Formula  Space group  Case  Theory  Remark  Result
otherwise adsorbate-free Ge(001)-(2×1)  -  reaction SnH2* → Sn* + H2(g) (elimination from an adsorbed fragment; the group's H leaves with one of its own H atoms) bridging neighbouring atoms of two dimers in one row (Ge and Ge), 2.56 nm² supercell  HSE06-D3(BJ)//r2SCAN+rVV10  not checked against measurements; a state with two lone dangling bonds may have a lower, spin-polarized form; the surface rearranged as it relaxed  reaction energy (to the separated products) 0.31 eV; reaction energy (to the adsorbed products, before desorption) 0.21 eV; desorption energy of the gaseous product 0.10 eV
monoclinic-phase ZrO2(-111) after fluorination, 18.0 F·nm⁻²  -  etch step HF(g) → F (on 1 Zr) + H (on 1 O), with the surface's Zr-F and Zr-F formed, and O-Zr and Zr-F parted (HF splitting its H-F bond, starting over Zr and O), cell area 1.33 nm²  RPBE//r2SCAN+rVV10  not checked against measurements; a higher saddle may lie on the way; the saddle covers only a later part of the step; the saddle covers only part of the step; the surface is metastable, as it has a lower form  reverse barrier 0.13 eV
hafnon (hafnium silicate)  -  Sc substitutional on Hf (Sc_Hf), charge +1, spin 1, about C1 symmetry, nucleus: O with 1 Si at 1.60 Å, 1 Hf at 2.19 Å and 1 Sc at 2.29 Å, 2.73 Å from the atom with the most spin  r2SCAN on HSE06 geometries  a lower, rearranged state exists  net spin on the atom (in its Voronoi cell) 0.114 electrons
cubic carbon  Fd-3m  Li in an interstitial position (Li_i), 1 × 10²⁰ cm⁻³ neutral defects, each with 1 unpaired spin  HSE06 (partly with r2SCAN force constants) + T-matrix and Boltzmann transport  the same calculation in r2SCAN missed its lab check; leaves out scattering by the defect's spin or reorientation; from a small supercell, whose images affect the defect strongly  mean phonon-defect scattering rate (4 THz) 0.12 ns⁻¹; mean phonon-defect scattering rate (6 THz) 0.66 ns⁻¹; mean phonon-defect scattering rate (8 THz) 2.4 ns⁻¹; mean phonon-defect scattering rate (12 THz) 21 ns⁻¹; mean phonon-defect scattering rate (16 THz) 99 ns⁻¹; mean phonon-defect scattering rate (24 THz) 100 ns⁻¹
reaction Mo(PhEt)2* + O* → Mo(PhEt)* + cyclo[C(CH2CH3)(O)CHCHCHCHCH]* on Mo(321) precovered with 7.8 O per nm²  -  1.67 nm² cell, PhEt: ethylbenzene  harmonic transition-state theory on rev-vdW-DF2  this method missed its lab check on clean surfaces' barriers; a pose with a barely broken bond is lower; an adsorbate's ring lies on the surface, and has nearly left its metal; an adsorbed state may be short-lived; the layer rearranges into a higher form than its reference, and a lower one may exist; the barrier may be far too high, as the path may not begin at the reactant's lowest pose; the path may rise further; the barrier may be too low, as DFT didn't follow the whole path; a lower path may have been missed; only an estimate, as no saddle converged; may be too fast, as any rise to the separated fragments isn't counted  log10 of the forward rate constant in s⁻¹ (200 °C, per site at unit coverages) -34.7; log10 of the forward rate constant in s⁻¹ (300 °C, per site at unit coverages) -26.7; log10 of the forward rate constant in s⁻¹ (400 °C, per site at unit coverages) -21.1
α-quartz SiO2  P3221  As on Si's site next to C on Si's site, in its lowest form at each charge  DD-r2SCAN  not checked against measurements  relaxation volume (charge +1, Fermi level at the valence band top) -22.3 Å³; relaxation volume (charge +1, Fermi level at the conduction band bottom) -1.6 Å³; slope of the formation energy with tensile biaxial strain in the (001) plane (charge +1, Fermi level at the valence band top) 105 meV/%; slope of the formation energy with tensile strain under uniaxial stress along [100] (charge +1, Fermi level at the valence band top, minimum over orientations) 25 meV/%; slope of the formation energy with tensile strain under uniaxial stress along [100] (charge +1, Fermi level at the valence band top, maximum over orientations) 82 meV/%
gas-phase dissociative ionization e⁻ + B(CH2Ph)Cl2 → BCl2 + CH2Ph⁺ + 2 e⁻  -  -  CCSD(T)//ωB97X-D3(BJ)  not checked against measurements  thermochemical threshold energy at 0 K 11.18 eV
Mg3CdTe4  P-43m  F on Te's site, an ordered alloy  DD-RSH-CAM  this method missed its lab check  highest stable charge 1 e; lowest stable charge -1 e
N on O's site near the interface of Al2O3 on Al0.25Ga0.75N(0001)  -  0.7 Å into the amorphous Al2O3 from interface 1, the Ga face, (0001), of Al0.25Ga0.75N against Al2O3, at a site bonded to 2 Al + 1 Ga  HSE06 hybrid DFT  one site in one model; the glass itself may hold the carrier; this method missed its lab check; includes rebonding  vertical level above valence band of Al0.25Ga0.75N (charge +2 to +1) 2.10 eV; relaxation energy after the vertical transition (charge +2 to +1) 1.51 eV; mass-weighted displacement ΔQ between the charge states (+2/+1) 3.7 amu^½ Å
a-InGaZnO (In:Ga:Zn = 3:2:1)  -  In atom (bonded to 5 O at 2.08 to 2.43 Å), melt-quench model no. 4, without defects  HSE06 on r2SCAN geometries  such values missed their lab check, which had only other elements; a learned potential made the glass  quadrupole coupling C_Q of ¹¹⁵In -276 MHz
H-terminated Ge(001)-(2×1) except at the reaction site  -  reaction NH3(g) → NH2* + H* (dissociative adsorption; NH2 goes to the Ge atom and H to the Sn atom) at the two atoms of one dimer (bare Ge and bare Sn), 2.56 nm² supercell  HSE06-D3(BJ)//r2SCAN+rVV10 with a ωB97M-V cluster correction  not checked against measurements  adsorption energy before reaction (negative if bound) -1.18 eV; reaction energy (from the separated reactants to the product) -0.84 eV
a-Ga-Zn-O (cation ratio Ga:Zn = 2:1)  -  Ga atom (bonded to 4 O at 1.82 to 1.93 Å), melt-quench model no. 6, without defects  r2SCAN meta-GGA  such values missed their lab check; a learned potential made the glass  quadrupole coupling C_Q of ⁷¹Ga -20.6 MHz; field-gradient asymmetry η 0.70
one Sc atom on free-standing monolayer h-BN with a 21.8° tilt boundary of pentagons and heptagons, with N-N bonds  -  -  HSE06+rVV10 on r2SCAN+rVV10 geometries  the same calculation in r2SCAN+rVV10 missed its lab check  binding energy (at its deepest site, against the free atom, positive if bound) 3.13 eV; energy relative to an adatom on the pristine sheet (at its deepest site) -2.84 eV
beta-gallium oxide  C2/m  Pd substitutional on Ga (Pd_Ga), gallium site having 6 oxygen neighbours, mean distance 2.00 Å, excess of spin-up over spin-down worth 0 μB at charge +1 and 1 μB at charge 0  HISS  -  mass-weighted displacement ΔQ between the charge states (+1/0) 2.00 amu^½ Å; largest displacement of an atom between the charge states (+1/0) 0.23 Å
cubic yttrium oxide  -  Be–vacancy complex (Be_Y–V_Y), in the lowest-energy configuration along its migration path  HSE06 hybrid DFT  the pair may not be bound; a rival form or path lies close; not checked against measurements  lowest principal value of the elastic dipole (positive if it expands the crystal) (charge -4, Fermi level at the valence band top) -0.4 eV; middle principal value of the elastic dipole (positive if it expands the crystal) (charge -4, Fermi level at the valence band top) 5.3 eV; highest principal value of the elastic dipole (positive if it expands the crystal) (charge -4, Fermi level at the valence band top) 23.7 eV
orthorhombic hafnium disilicide  Cmcm  -  r2SCAN meta-GGA  not checked against measurements  bulk ballistic conductance per area at 300 K (along [1-10]) 0.243 ×10¹⁵ S/m²